HgSe₅Zn₄ [I4̄], light: lamp, lifetime: 1, gap: HSE06, bands: semilocal | HSE06, with r²SCAN's spin-orbit correction | calculated band gap Eg in the photovoltaic cell: 1.73 eV
AlAs₅Ga₄ [I4̄m2], light: sun, lifetime: 1, gap: HSE06, bands: semilocal | HSE06, with r²SCAN's spin-orbit correction | calculated band gap Eg in the photovoltaic cell: 1.49 eV; vs experiment: Al0.2Ga0.8As (alloy, F-43m): band gap 1.7 eV (film, host layers of quantum well solar cell)
AlCu₁₀Ga₅In₄S₂₀ [P1] | HSE06, with r²SCAN's spin-orbit correction | calculated band gap Eg in the photovoltaic cell: 1.81 eV
InLiSe₂ [Pmc2₁] | HSE06, with r²SCAN's spin-orbit correction | calculated band gap Eg in the photovoltaic cell: 2.21 eV; vs experiment: InLiSe2 (orthorhombic, Pna21): band gap 2.86 eV (direct)